DFT results

1. Ca1 Ga2 Ni2 (P4/nmm): r2SCAN imaginary part of the dielectric constant due to interband transitions at 3 eV 7.8, imaginary part of the dielectric constant due to interband transitions at 5 eV 5.0